Simulation summary

* wurtzite Al0.83Sc0.17N with La on 4.17% of the cation sites, stress-free, one quasi-random Al38Sc8La2N48 cell: HSE (remark: not checked against measurements) a 3.215 Å, c-axis lattice parameter 5.063 Å
* diamond cubic Si, substitutional Sc atom, charge 0, spin 1/2, about Cs symmetry, nucleus: Si with 4 Si at 2.32 to 2.36 Å, 2.32 Å from the atom with the most spin: r2SCAN on HSE06 geometries (remark: sensitive to the k-mesh) Voronoi spin population of the atom 0.013 electrons